Formula  Space group  Case  Functional  Remark  Result
monoclinic HfO₂  -  Hg-on-Hf substitution, charge -3, spin 1/2, about C1 symmetry, nucleus: O with 2 Hf at 1.93 to 2.01 Å and 1 Hg at 2.28 Å, 2.28 Å from the atom with the most spin  HSE06  this charge is never the stable one  isotropic ¹⁷O hyperfine constant A_iso -78.8 MHz; ¹⁷O anisotropic hfi parameter (A∥ − a)/2 -6.68 MHz; e²qQ/h for ¹⁷O -0.53 MHz; electric field gradient asymmetry parameter 0.28; local spin population from Voronoi analysis 0.057 electrons; PAW-sphere s spin population of the atom 0.009 electrons
amorphous indium-zinc oxide (1:2 In:Zn)  -  O atom (bonded to 4 Zn; 3.34 Å from the defect) at an O vacancy with one H 4.2 Å away (charge -1; as H on metal; the missing O was bonded to 2 In and 2 Zn; the metals nearest to the vacant site are In at 1.6 Å, Zn at 2.0 Å, Zn at 2.5 Å, In at 3.1 Å and Zn at 3.3 Å)  HSE06 on r2SCAN geometries  such values missed their lab check; a learned potential made the glass; it may ionize in a larger cell; metals trap two of the electrons, and in HSE06 such forms are almost never as stable as charge +1  ¹⁷O quadrupolar coupling constant C_Q -3.66 MHz
polar orthorhombic (Pca21) HfO2 with Lu on 6.25% of the cation sites and compensating vacancies on 1.56% of the O sites  -  (001) film at -2% biaxial strain, one quasi-random Hf30Lu2O63 cell, uniform polarization reversal with oxygen crossing the cation planes, through Pbcm  r2SCAN  not checked against measurements  ferroelectric switching barrier 158.9 meV per formula unit; relative energy of the reversed state (initial state = 0, dopants not redistributed) 2.2 meV per formula unit; ferroelectric polarization P_s along c, half of the total reversal 2P_s 67.4 μC cm⁻²
amorphous indium-gallium oxide (1:1 In:Ga)  -  O atom (neighbours Ga at 1.82 Å (which has 4 O), Ga at 1.86 Å (5 O), In at 2.09 Å (5 O)), defect-free, melt-quenched sample 6, broadened by 1 eV, energy scale aligned to the experimental peak of ZnO  LAK with a full core hole on r2SCAN geometries  not checked against measurements; a learned potential made the glass  O K-edge σ_abs at peak 1 of 3 1.36 Mb; O K-edge XAS peak cross-section (peak 2 of 3) 1.05 Mb; σ_peak (O K-edge XAS, peak 3 of 3) 0.30 Mb
H at an interstitial site near the interface between the WSe₂ monolayer and its amorphous HfO₂ overlayer  -  site 0.4 Å deep in the WSe₂ monolayer from interface 2, bound to 1 O (charge +1) or to 1 Hf (charge -1)  HSE06+D3(BJ)  one site in one model; shallow levels aren't counted; its depth differs with its charge  thermodynamically stable charge state over the entire 1L-WSe₂ band gap 1 e
SiO₂/4H-SiC stack with (0001) and (000-1) interfaces  -  Si atom (bonded to 3 C at 1.75 to 1.80 Å; 3.6 Å from the defect's centre; 1.2 Å into the 4H-SiC from the interface at the Si face (0001) of 4H-SiC) at a C dangling bond (backed by three Si, a C adatom over a second-layer C) with N in place of the C (charge 0; 0.3 Å into the amorphous SiO2 from the interface at the Si face (0001) of 4H-SiC) in a stack  HSE06 ΔSCF  atoms' shifts narrowly missed their lab check; one small model of the interface; atoms move off their sites; the frozen core made Si's shifts 12% too large in test molecules  Si 2p core-level shift relative to the same atom in the defect-free structure 0.62 eV
amorphous Ga-Zn oxide (Ga:Zn = 5:1)  -  Ga atom (with a share of the trapped electrons; neighbours O at 1.89, 1.90 and 1.94 Å; nearest metal Ga at 2.49 Å; 1.51 Å from the defect) at an O vacancy (charge 0; the missing O was bonded to 3 Ga; nearest metals Ga at 1.5 Å, Ga at 1.5 Å, Ga at 2.4 Å, Ga at 2.9 Å and Ga at 3.3 Å)  r2SCAN  a learned potential made the glass  s-electron gain inside the atomic sphere vs. the same atom with no defect 0.10
gaseous MoO2Cl2(OMe2)  -  name: dichloro(dimethyl ether)dioxomolybdenum  G0W0@ωB97X-D3(BJ)//ωB97X-D3(BJ)  not checked against measurements  binding energy of occupied level 1 counted down from the HOMO, degenerate levels counted once 11.3 eV; binding energy of occupied level 2 counted down from the HOMO, degenerate levels counted once 11.6 eV; binding energy of occupied level 3 counted down from the HOMO, degenerate levels counted once 11.6 eV; binding energy of occupied level 4 counted down from the HOMO, degenerate levels counted once 11.8 eV; binding energy of occupied level 5 counted down from the HOMO, degenerate levels counted once 12.0 eV; binding energy of occupied level 6 counted down from the HOMO, degenerate levels counted once 12.6 eV
the reaction CH3CH(CH3)CH3* → CH3CH(CH2)CH3* + H* on Al-terminated NiAl(100)  -  -  RPBE//rev-vdW-DF2  not checked against measurements  reaction energy E_rxn, non-interacting separate adsorbates -0.29 eV
MgO  -  B–B defect pair (B_Mg–B_Mg), charge +2, Ci symmetry, local vibrational mode: the 4th highest of 8, shared by the defect's B and B  r2SCAN  its lab check passed, but had no case like this  Δω_harm (¹¹B → ¹⁰B, both defect B atoms) 40.2 cm-1
the reaction Hf(HCl)(NH)Cl* → Hf(NH)Cl* + HCl* on Hf/N-terminated HfN(100)  -  -  rev-vdW-DF2  this method missed its lab check; freeing the products takes more than this barrier; a reactant or product has no intact minimum; further bonds break past the saddle  transition-state energy relative to the adsorbed reactant 0.17 eV
the aqueous cleavage of the Si-O bond of Si(OH)3-OB(OH)2 (a cluster model of borosilicate glass) by HF with H3PO4  -  3 further explicit waters, etchant at 1 mol/L, its parts already together, an alternative to the lowest path found, associative path  ωB97M-V/C-PCM//B3LYP-D4  this method missed its lab check  free energy of activation ΔG_act (25 °C, max. rise from reactants or any prior minimum) 82.1 kJ/mol
Na atom inserted into amorphous W₅₀Si₂₀N₃₀  -  relaxed from the largest voids, site-averaged  RPBE on r2SCAN geometries  not checked against measurements; a learned potential made the glass; the glass settled further at some sites  incorporation energy with respect to bulk Na 0.74 eV
ordered Hf₀.₅Zr₀.₅O₂  #7  La–Ti defect pair (La_Hf–Ti_Hf), polar orthorhombic phase, Hf and Zr in alternate (001) planes, charge 0, spin 1/2, about C1 symmetry, nucleus: Zr with 7 O at 2.03 to 2.29 Å, 2.26 Å from the atom with the most spin  r2SCAN on HSE06 geometries  a lower, rearranged state exists  local spin population from Voronoi analysis -0.006 electrons
(1̄11) surface of hydroxylated monoclinic ZrO₂, 4.5 bridging OH groups per nm², following adsorption of 3.0 HCl per nm²  -  surface unit cell of 1.33 nm²  HSE06//r2SCAN+rVV10  a rebuilt layer, which a real surface needn't reach  ΔV_vac relative to the unmodified surface, referenced to the bulk-like potential in the slab interior 1.06 eV
one Au adatom on the Cu(100) surface biaxially compressed by 1.5%  -  -  RPBE  the same calculation in r2SCAN+rVV10 missed its lab check on metal adatoms  adatom adsorption energy, E_ads = E(slab+atom) − E(slab) − E(atom) -2.674 eV
C  Fd-3m  O on C's site, net spin 0 μB at charge 0 and 1 μB at charge -1  HISS  the spin is unsure; may be a broken-symmetry spin state; such values missed their lab check  E_em for electron capture at q = 0 (vertical, if radiative) 1.09 eV; vertical photoionization energy for electron emission from charge state -1 1.61 eV; vertical emission energy for radiative hole capture at charge state -1 4.41 eV; E_opt (vertical), hole photoionization to the valence band from charge 0 4.93 eV
amorphous indium-zinc oxide (5:1 In:Zn)  -  O atom (bonded to 3 In; 3.12 Å from the defect) at an O vacancy (charge +2; the missing O was bonded to 3 In; nearest metals In at 2.3 Å, In at 2.4 Å, In at 2.4 Å, In at 3.2 Å and In at 3.5 Å)  r2SCAN  such values missed their lab check; a learned potential made the glass  ¹⁷O quadrupolar coupling constant C_Q 6.15 MHz; quadrupolar asymmetry parameter η_Q 0.63
oxidation of the Ge-Ge bond in the GeH(GeH₃)₂-GeH₃ cluster (a model for germanium) by H₂O₂ in the presence of HF in aqueous medium  -  one-step oxidation mechanism, with 3 additional explicit waters, etchant as a preformed complex at 1 M  r2SCAN-D4/SMD//B3LYP-D4  this method missed its lab check; B3LYP-D4 and ωB97M-V disagree, so the saddle may be misplaced; ωB97M-V's barriers for Ge and SiGe are far above those from measured etch rates  free energy of activation ΔG_act (25 °C, max. rise from reactants or any prior minimum) 96.7 kJ/mol; log10 of the per-bond transition state theory rate in s⁻¹ at 25 °C with 1 M preformed etchant complex -4.1
the gas-phase dissociative ionization e⁻ + Mg(OiPr)2 → Mg(OiPr) + OiPr⁺ (rearranged) + 2 e⁻  -  -  ωB97M-V//ωB97X-D3(BJ)  not checked against measurements  thermochemical threshold at 0 K 9.69 eV
Mn_2 on single-layer MoSe₂  -  -  r2SCAN+rVV10  this method missed its lab check; reactions weren't searched for, so a lower one may exist  energy of the surface-bond-breaking configuration relative to the lowest-energy intact configuration -2.29 eV
2H polytype of WSe₂ (P63/mmc) with fluorine replacing 6.25% of the selenium (2.0×10²¹ dopant atoms per cm³)  -  bulk van der Waals crystal, ordered neutral dopants, lattice fixed at undoped-host r2SCAN+rVV10 values, m (Cs) site, without spin-orbit coupling  TASK on r2SCAN+rVV10 geometries  not checked against measurements; another form is close in energy, and other methods may prefer it; one dopant per cell can't show mixed charge states  number of free carriers per dopant atom in the host bands 0.00
gaseous GaCp3  -  name: tris(cyclopentadienyl)gallium  ωB97M-V without VV10//ωB97X-D3(BJ)  not checked against measurements  isotropic static electronic polarizability 29.4 Å3
amorphous In2O3  -  one H2 molecule  rev-vdW-DF2 on r2SCAN+rVV10 geometries  not checked against measurements; a learned potential made the glass; for the intact gas, which may also react with the glass  dissolution energy at the most favourable site (referenced to the free gas, negative for binding, 5-cell median) 0.47 eV